Simulation summary

## phosphorus substituting for silicon with added hydrogen close to the interface of SiO<sub>2</sub> with the (0001) and (000-1) faces of 4H-SiC, d = 0.8 Å into 4H-SiC, interface 1: SiO<sub>2</sub>/Si-face 4H-SiC(0001)
HSE06 results
remark: one site in one model; not checked against measurements
binding energy (positive if bound) relative to interstitial H 7.0 Å into the 4H-SiC, Fermi level at the VBM of 4H-SiC: 1.61 eV
H binding energy, interstitial reference 7.0 Å into the 4H-SiC (positive = bound), E<sub>F</sub> at the 4H-SiC midgap: 2.24 eV